First-principles data

| crystal | system | functional | remark | result |
|---|---|---|---|---|
| MFM capacitor at V = 0 (film: Pca21 Hf0.5Zr0.5O2 (001), both electrodes: W (110)) | 8 cation planes, ordered alloy film, bcc W strained in-plane to the film, monodomain with abrupt interfaces, P from cubic fluorite, top electrode's first atomic layer swapped entirely for Nb, up-polarized (toward the top interface) | LDA on r2SCAN+rVV10 geometries | the same calculation in HSE06 missed its lab check | electron barrier (interface that the polarization points away from) 1.16 eV; electron barrier (interface that the polarization points toward) 0.96 eV; hole barrier (interface that the polarization points away from) 2.84 eV; hole barrier (interface that the polarization points toward) 3.04 eV |
| WZ Al0.86B0.14N(0001) between (0001)-oriented ruthenium plates with no voltage across them | film thickness 8 cation layers, ordered zigzag chains of the minor cation, hcp Ru constrained to the film's in-plane lattice, one domain | TASK on r2SCAN+rVV10 geometries | the same calculation in HSE06 missed its lab check; an interface reacted | electron barrier (interface that the polarization points away from) 3.68 eV; electron barrier (interface that the polarization points toward) 4.36 eV; hole barrier (interface that the polarization points away from) 2.51 eV; hole barrier (interface that the polarization points toward) 1.83 eV |
| a shorted capacitor of wurtzite Al0.67Sc0.33N (0001) between Ti-ended TiN(111) electrodes | 8 cation planes thick, ordered alloy with zigzag chains of the rarer cation, rock-salt TiN strained to fit the film, single domain, with In in place of all the outermost cations at its top interface, polarized away from the top interface | PBEsol with a finer k-mesh on r2SCAN+rVV10 geometries | the same calculation in HSE06 missed its lab check; the electrode is strained by up to 5.6%; an interface reacted | electron barrier (interface that the polarization points away from) 1.56 eV; electron barrier (interface that the polarization points toward) 1.36 eV; hole barrier (interface that the polarization points away from) 1.14 eV; hole barrier (interface that the polarization points toward) 1.34 eV |
| a shorted capacitor of polar (Pca21) Hf0.5Zr0.5O2 (111) between Ru(0001) electrodes | 6 cation planes thick, ordered alloy, hcp Ru strained to fit the film, abrupt single-domain model, polarization counted from cubic fluorite, with Nb in place of the metal of the electrode's first plane at its top interface, polarized toward the top interface | PBEsol on r2SCAN+rVV10 geometries | the same calculation in HSE06 missed its lab check; the film became distorted at an interface | electron barrier (interface that the polarization points away from) 1.50 eV; electron barrier (interface that the polarization points toward) 1.02 eV; hole barrier (interface that the polarization points away from) 2.52 eV; hole barrier (interface that the polarization points toward) 3.01 eV |
| a shorted capacitor of tetragonal (P4mm) PbZr0.5Ti0.5O3 (001) between Rh(001) electrodes | 16 cation planes thick, ending in (Zr,Ti)O2 below and PbO above, ordered alloy, fcc Rh strained to fit the film, single domain, polarized toward the top interface | PBEsol with a finer k-mesh on r2SCAN+rVV10 geometries | the same calculation in HSE06 missed its lab check; the electrode is strained by up to 6.0% | electron barrier (interface that the polarization points away from) 1.25 eV; electron barrier (interface that the polarization points toward) 1.05 eV; hole barrier (interface that the polarization points away from) 1.14 eV; hole barrier (interface that the polarization points toward) 1.35 eV |
| MFM capacitor at V = 0 (film: Pca21 HfO2 (001), both electrodes: Pd (111)) | t_FE = 8 cation layers, Pd (fcc) strained to the FE, abrupt interfaces, single domain, P referenced to Fm-3m fluorite | TASK on r2SCAN+rVV10 geometries | the same calculation in HSE06 missed its lab check; the electrode is strained by up to 5.3%; an electrode reconstructed | electron barrier (interface that the polarization points away from) 3.26 eV; electron barrier (interface that the polarization points toward) 4.04 eV; hole barrier (interface that the polarization points away from) 2.62 eV; hole barrier (interface that the polarization points toward) 1.84 eV |
| short-circuited Cr/PbZr0.5Ti0.5O3/Cr heterostructure (tetragonal P4mm film, all layers (001)-oriented) | 17 cation planes thick, ending in PbO, ordered alloy, bcc Cr strained to fit the film, abrupt single-domain model | RPBE on r2SCAN+rVV10 geometries | the same calculation in HSE06 missed its lab check; sensitive to spin; a band edge is near the Fermi level in r2SCAN+rVV10, so carriers may spill into the film; electrons in the film probably pin an interface's barrier | electron barrier (interface that the polarization points away from) 0.12 eV; electron barrier (interface that the polarization points toward) 0.23 eV; hole barrier (interface that the polarization points away from) 2.37 eV; hole barrier (interface that the polarization points toward) 2.26 eV |
| polar Pca2_1 Hf0.5Zr0.5O2(001) slab between the Ti faces of two TiN(111) electrodes shorted together | single-domain ordered alloy with 8 cation layers, abrupt contacts to rock-salt TiN strained to the film's lattice, zero of polarization at cubic fluorite, polarized away from the top contact, where 1/2 N is added per outermost cation | LDA on r2SCAN+rVV10 geometries | the same calculation in HSE06 missed its lab check; the film became distorted at an interface | electron barrier (interface that the polarization points toward) 0.27 eV |
| MFM capacitor at V = 0 (film: Pca21 HfO2 (111), both electrodes: Ru (0001)) | 6 cation planes thick, hcp Ru strained to fit the film, abrupt single-domain model, polarization counted from cubic fluorite, with 1 O removed for each outermost cation at its top interface, polarized toward the top interface | LDA on r2SCAN+rVV10 geometries | the same calculation in HSE06 missed its lab check | electron barrier (interface that the polarization points away from) 1.62 eV; electron barrier (interface that the polarization points toward) 1.31 eV; hole barrier (interface that the polarization points away from) 2.62 eV; hole barrier (interface that the polarization points toward) 2.93 eV |
| wurtzite Al0.67Sc0.33N(0001) capacitor with short-circuited W(110) electrodes | 8 cation planes thick, ordered alloy with zigzag chains of the rarer cation, bcc W strained to fit the film, abrupt single-domain model, with 2/3 N added for each outermost cation at its top interface, polarized away from the top interface | HSE06 band edges on the r2SCAN+rVV10 line-up | this method missed its lab check; an electrode reconstructed | electron barrier (interface that the polarization points away from) 2.24 eV; electron barrier (interface that the polarization points toward) 1.77 eV; hole barrier (interface that the polarization points away from) 1.92 eV; hole barrier (interface that the polarization points toward) 2.39 eV |
| shorted capacitor of wurtzite Al0.67Sc0.33N (0001) on Pt(111) and under Hf-ended HfN(111) | 8 cation planes thick, ordered alloy with zigzag chains of the rarer cation, fcc Pt and rock-salt HfN strained to fit the film, abrupt single-domain model, polarized away from the top interface | PBEsol with a finer k-mesh on r2SCAN+rVV10 geometries | the same calculation in HSE06 missed its lab check | electron barrier (interface that the polarization points away from) 0.66 eV; electron barrier (interface that the polarization points toward) 1.92 eV; hole barrier (interface that the polarization points away from) 2.25 eV; hole barrier (interface that the polarization points toward) 0.99 eV |
| a shorted capacitor of tetragonal (P42/nmc) ZrO2 (100) between Ir(110) electrodes | 8 cation planes thick, clamped to the polar phase's lattice, pseudocubic indices, fourfold axis in the plane along the polar phase's long axis, fcc Ir strained to fit the film, abrupt single-domain model | PBEsol with a finer k-mesh on r2SCAN+rVV10 geometries | the same calculation in HSE06 missed its lab check | electron barrier (mean of both interfaces) 1.59 eV; hole barrier (mean of both interfaces) 2.45 eV |
| wurtzite AlN(0001) thin film sandwiched between TaC(110) electrodes under short-circuit conditions | 8 cation layers, mismatch taken up by straining the rock-salt TaC, abrupt interfaces, no domain walls | TASK on r2SCAN+rVV10 geometries | the same calculation in HSE06 missed its lab check; an electrode reconstructed | electron barrier (interface that the polarization points away from) 3.46 eV; electron barrier (interface that the polarization points toward) 3.37 eV; hole barrier (interface that the polarization points away from) 2.54 eV; hole barrier (interface that the polarization points toward) 2.64 eV |
| MFM capacitor at V = 0 (film: Pca21 HfO2 (001), both electrodes: W (110)) | 8 cation planes thick, bcc W strained to fit the film, abrupt single-domain model, polarization counted from cubic fluorite, with 1/2 O added for each outermost cation at its top interface, polarized toward the top interface | r2SCAN+rVV10 | the same calculation in HSE06 missed its lab check | electron barrier (interface that the polarization points away from) 1.84 eV; electron barrier (interface that the polarization points toward) 2.15 eV; hole barrier (interface that the polarization points away from) 3.13 eV; hole barrier (interface that the polarization points toward) 2.83 eV |
| WZ AlN(0001) between (0001)-oriented ruthenium plates with no voltage across them | 8 cation planes thick, hcp Ru strained to fit the film, abrupt single-domain model, with 1/3 N added for each outermost cation at its top interface, polarized away from the top interface | PBEsol on r2SCAN+rVV10 geometries | the same calculation in HSE06 missed its lab check | electron barrier (interface that the polarization points away from) 2.04 eV; electron barrier (interface that the polarization points toward) 2.71 eV; hole barrier (interface that the polarization points away from) 2.21 eV; hole barrier (interface that the polarization points toward) 1.53 eV |
| short-circuited Au/PbZr0.5Ti0.5O3/Au heterostructure (tetragonal P4mm film, all layers (001)-oriented) | 17 cation planes thick, ending in PbO, ordered alloy, fcc Au strained to fit the film, abrupt single-domain model | PBEsol with a finer k-mesh on r2SCAN+rVV10 geometries | the same calculation in HSE06 missed its lab check | electron barrier (interface that the polarization points away from) 1.84 eV; electron barrier (interface that the polarization points toward) 0.77 eV; hole barrier (interface that the polarization points away from) 0.57 eV; hole barrier (interface that the polarization points toward) 1.65 eV |
| polar Pca2_1 Hf0.5Zr0.5O2(001) slab between the O faces of two RuO2(100) electrodes shorted together | 8 cation planes thick, ordered alloy, rutile RuO2 strained to fit the film, abrupt single-domain model, polarization counted from cubic fluorite, with 1/2 O added for each outermost cation at its top interface, polarized away from the top interface | TASK on r2SCAN+rVV10 geometries | the same calculation in HSE06 missed its lab check; sensitive to spin; the film became distorted at an interface | electron barrier (interface that the polarization points away from) 4.73 eV; electron barrier (interface that the polarization points toward) 2.66 eV; hole barrier (interface that the polarization points away from) 0.62 eV; hole barrier (interface that the polarization points toward) 2.69 eV |
| wurtzite Al0.67Sc0.33N(0001) capacitor with short-circuited Mo(110) electrodes | 8 cation planes thick, ordered alloy with zigzag chains of the rarer cation, bcc Mo strained to fit the film, abrupt single-domain model, with Ru in place of the metal of the electrode's first plane at its top interface, polarized away from the top interface | PBEsol on r2SCAN+rVV10 geometries | the same calculation in HSE06 missed its lab check; an electrode reconstructed | electron barrier (interface that the polarization points away from) 1.29 eV; electron barrier (interface that the polarization points toward) 1.09 eV; hole barrier (interface that the polarization points away from) 1.47 eV; hole barrier (interface that the polarization points toward) 1.67 eV |
| short-circuited capacitor of orthorhombic Pca2_1 Hf0.5Zr0.5O2(001) with NbN(001) electrodes | abrupt monodomain MFM stack, ordered alloy of 8 cation layers, rs-NbN strained to the ferroelectric's lattice, P with respect to cubic fluorite | PBEsol on r2SCAN+rVV10 geometries | the same calculation in HSE06 missed its lab check; the electrode is strained by up to 6.6%; the film became distorted at an interface | electron barrier (interface that the polarization points away from) 2.05 eV; electron barrier (interface that the polarization points toward) 0.94 eV; hole barrier (interface that the polarization points away from) 1.98 eV |
| Ag(001) top electrode / P4mm BaTiO3(001) / SrO-terminated SrRuO3(001) bottom electrode stack under short-circuit conditions | 17 cation planes terminated by TiO2, cubic perovskite SrRuO3 and fcc Ag electrodes strained to the film, abrupt, single domain, P pointing away from the top electrode | spin-polarized r2SCAN+rVV10 on geometries relaxed without spin | the same calculation in HSE06 missed its lab check; sensitive to spin; carriers spilled into the film in r2SCAN+rVV10, so barriers and fields reflect a pinned band edge, not the interface | electron barrier (interface that the polarization points away from) -0.03 eV; electron barrier (interface that the polarization points toward) 0.03 eV; hole barrier (interface that the polarization points away from) 2.26 eV; hole barrier (interface that the polarization points toward) 2.20 eV |
| a shorted capacitor of tetragonal (P4mm) BaTiO3 (001) between Pt(001) electrodes | 17 cation planes thick, ending in TiO2, fcc Pt strained to fit the film, abrupt single-domain model, with Hf in place of all the outermost cations at its top interface, polarized toward the top interface | LDA on r2SCAN+rVV10 geometries | the same calculation in HSE06 missed its lab check; a band edge may be pinned at the Fermi level | electron barrier (interface that the polarization points away from) 0.22 eV; electron barrier (interface that the polarization points toward) 0.36 eV; hole barrier (interface that the polarization points away from) 1.56 eV; hole barrier (interface that the polarization points toward) 1.42 eV |
| MFM capacitor at V = 0 (film: Pca21 ZrO2 (001), both electrodes: Zr (0001)) | monodomain layer 8 cation planes thick, abrupt junctions, hcp Zr strained to be commensurate with it, P taken as the difference from cubic fluorite | PBEsol on r2SCAN+rVV10 geometries | the same calculation in HSE06 missed its lab check; the electrode is strained by up to 6.2%; an electrode reconstructed | electron barrier (interface that the polarization points away from) 0.56 eV; electron barrier (interface that the polarization points toward) 0.42 eV |
| a shorted capacitor of polar (Pca21) ZrO2 (001) between Mo(110) electrodes | 8 cation planes thick, bcc Mo strained to fit the film, abrupt single-domain model, polarization counted from cubic fluorite, with 1/2 O removed for each outermost cation at its top interface, polarized away from the top interface | TASK on r2SCAN+rVV10 geometries | the same calculation in HSE06 missed its lab check | electron barrier (interface that the polarization points away from) 1.61 eV; electron barrier (interface that the polarization points toward) 1.69 eV; hole barrier (interface that the polarization points away from) 3.51 eV; hole barrier (interface that the polarization points toward) 3.43 eV |
| shorted capacitor of tetragonal (P42/nmc) ZrO2 (100) between O-ended RuO2(100) electrodes | 8 cation planes thick, clamped to the polar phase's lattice, pseudocubic indices, fourfold axis in the plane along the polar phase's long axis, rutile RuO2 strained to fit the film, single domain | PBEsol with a finer k-mesh on r2SCAN+rVV10 geometries | the same calculation in HSE06 missed its lab check; an electrode reconstructed; an interface reacted; sensitive to spin | electron barrier (mean of both interfaces) 2.26 eV; hole barrier (mean of both interfaces) 1.75 eV |
| MFM capacitor at V = 0 (film: Pca21 Hf0.5Zr0.5O2 (001), both electrodes: Mo (110)) | 8 cation planes, ordered alloy film, bcc Mo strained in-plane to the film, monodomain with abrupt interfaces, P from cubic fluorite, top electrode's first atomic layer swapped entirely for Pt, up-polarized (toward the top interface) | HSE06 band edges on the r2SCAN+rVV10 line-up | this method missed its lab check; an electrode reconstructed | electron barrier (interface that the polarization points away from) 2.27 eV; electron barrier (interface that the polarization points toward) 3.64 eV; hole barrier (interface that the polarization points away from) 3.55 eV; hole barrier (interface that the polarization points toward) 2.18 eV |
| MFM capacitor at V = 0 (film: Pca21 Hf0.5Zr0.5O2 (001), both electrodes: Au (110)) | 8-cation-layer film, cation-ordered, fcc Au electrodes strained to the film's lattice, monodomain, sharp interfaces, polarization referenced to the cubic fluorite phase | RPBE on r2SCAN+rVV10 geometries | the same calculation in HSE06 missed its lab check; the electrode is strained by up to 6.0%; an electrode reconstructed | electron barrier (interface that the polarization points away from) 2.76 eV; electron barrier (interface that the polarization points toward) 2.82 eV; hole barrier (interface that the polarization points away from) 1.46 eV; hole barrier (interface that the polarization points toward) 1.40 eV |
| polar Pca2_1 HfO2(001) slab between the Ti faces of two TiN(111) electrodes shorted together | 8 cation planes thick, rock-salt TiN strained to fit the film, abrupt single-domain model, polarization counted from cubic fluorite, with 1/2 O added for each outermost cation at its top interface, polarized toward the top interface | HSE06 band edges on the r2SCAN+rVV10 line-up | this method missed its lab check | electron barrier (interface that the polarization points away from) 1.51 eV; electron barrier (interface that the polarization points toward) 1.29 eV; hole barrier (interface that the polarization points away from) 4.62 eV; hole barrier (interface that the polarization points toward) 4.83 eV |